With r2SCAN+rVV10, we obtain for the band of the symmetric N-H stretch of weakly hydrogen-bonded NH2 bonded to Si (2 modes per cell) at the reacting site before the step N-H* + SiH3(NiPr2) → N-SiH3* + HNiPr2 on (0001) surface of β-Si3N4 bearing 6.0 NH2 and 6.0 NH per square nanometer (1.5 nm² per periodic cell) (remark: such values missed their lab check in r2SCAN+rVV10; rough for a hydrogen-bonded group) an anharmonicity-corrected wavenumber (Morse model) of 3340 cm-1. With r2SCAN+rVV10, we obtain for the band of the symmetric N-H stretch of weakly hydrogen-bonded NH2 bonded to Si (the higher in wavenumber of 2 such; 4 modes per cell) on α-cristobalite SiO2(101) surface with 4.9 NH2/nm² (1.6 nm² per periodic cell) (remark: such values missed their lab check in r2SCAN+rVV10; one of several forms of this termination; rough for a hydrogen-bonded group) an anharmonicity-corrected wavenumber (Morse model) of 3301 cm-1.